formula & functional & energy relative to the I-4m2 structure [meV/atom] \\
\hline
zinc blende SnGe & PET-MAD-S 1.6 (machine-learned potential) & -266.3 \\